Computed values

Within r2SCAN meta-GGA, the (11$\bar{2}$0) facet of Sc$_{5}$C (R$\bar{3}$m, No. 166) (9.8 Å film) is found to have a vacuum work function of 3.08 eV. Within N12, the (110) facet of CuAu$_{5}$Sn$_{4}$ (I4, No. 79) (11.8 Å film) is found to have a vacuum work function of 3.97 eV. Within DFT-LDA, the (111) facet of ZrCd$_{3}$ (Pm$\bar{3}$m, No. 221) (7.5 Å film) is found to have a vacuum work function of 4.04 eV. Within r2SCAN meta-GGA, the (101) surface of VPt (P4/mmm) (6.6 Å film) is found to have a vacuum work function of 5.03 eV. The (110) surface of Sc2NiGa (P4/mmm) (4.5 Å film) was studied in r2SCAN+rVV10, where its vacuum work function equals 3.66 eV. The (001) surface of In2Al (C2/c) (13.3 Å film) was studied in DFT (PBEsol), where its vacuum work function equals 4.00 eV. A (010) film of Ba3SnCl2 (about 10 Å thick (on the ordered crystal's own axes), with Pb for the outermost Ba) was studied in v2-sregTM, where its vacuum work function equals 4.19 eV. Within HSE06 hybrid DFT, the (110) facet of RhCu (I4$_{1}$/amd, No. 141) (11.7 Å film) is found to have a vacuum work function of 4.60 eV.